## Mg4MnSe4Te (I-4)
PBEsol+DMFT results
largest persistent d-electron local moment in the paramagnet: 4.809 μ_B
largest instantaneous d-shell moment m_inst: 4.829 μ_B

## Nb2MnSe4 (C2/m), spins ferromagnetic
DFT-HSE06 results
maximum atom-resolved spin moment: 4.316 μ_B

## CaLaCo4Ge4 (P4/mmm)
WC results
near-Fermi-level density of states (DOS, window half-width ≈ 0.2 eV): 0.710 states/eV per atom

## Ag7Al3 (C2/m), +2.25% shear strain between [001] and [010]
DFT (LDA) results
remark: doubtful
near-Fermi-level density of states (DOS, window half-width ≈ 0.2 eV): 0.241 states/eV per atom

## AlBPSb (Pm)
N12 results
cell volume per atom: 18.5 Å³/atom

## akimotoite (MgSiO3) (R-3), -1.5% biaxial strain in the (11-20) plane
DFT-HSE06 results
lattice constant c: 13.35 Å
ρ: 3.905 g cm⁻³
⟨d_NN⟩: 1.795 Å
smallest first-neighbour distance of silicon: 1.748 Å
maximum first-shell bond length around silicon: 1.831 Å
perpendicular strain ε_⊥ along the (11-20) normal: 0.816 %
experiment: unstrained MgSiO3 (ilmenite type, R-3): a = 4.728, c = 13.559 Å; unstrained MgSiO3 (ilmenite, R-3): density 3.813 g/cm³

## Gd3Pd3AlGa2 (Amm2)
PET-OMat-S (machine-learned potential) results
lowest zone-center optical phonon frequency (negative if imaginary): 76.95 cm^-1

## Ti4WC4N (R-3m)
DFT-PBEsol results
near-Fermi-level density of states (DOS, window half-width ≈ 0.2 eV): 0.337 states/eV per atom

## PdAg5 (Cmmm)
DFT-r2SCAN results
near-Fermi-level density of states (DOS, window half-width ≈ 0.2 eV): 0.244 states/eV per atom

## Y2Nb2CSi2 (C2/m), on the lattice of Y2Cr2CSi2
DFT-r2SCAN results
calculated E_gap: 0.00 eV

## HfGeN2O (Cc)
ωB97X results
calculated lowest direct bandgap: 9.247 eV

## Ti2WS2Se4 (P3m1)
r2SCAN+D3(BJ) results
formation energy: -1.04 eV per atom

## Mg2Cu3ZnO6 (Pm)
DFT (LDA) results
remark: doubtful: a missing or small moment may come from starting with too little spin, or none
near-Fermi-level density of states (DOS, window half-width ≈ 0.4 eV): 0.287 states/eV per atom

## UPt2Ge2 (I4/mmm)
DFT-PBEsol results
unit-cell edge length a: 4.088 Å
lattice constant c: 10.57 Å
ρ: 14.54 g cm⁻³
⟨d_NN⟩: 2.580 Å

## MAX-phase Ta2GaC, +2.25% uniaxial strain along [1-100], other dimensions held
r2SCAN-L results
near-Fermi-level density of states (DOS, window half-width ≈ 0.2 eV): 0.407 states/eV per atom

## γ-TiCu, +1.5% shear strain between [110] and [001]
SOGGA results
near-Fermi-level density of states (DOS, window half-width ≈ 0.2 eV): 0.599 states/eV per atom
average Fermi velocity: 3.889 10⁵ m/s
strain-induced change in total energy: 0.959 meV/atom
σ_shear: 1.493 GPa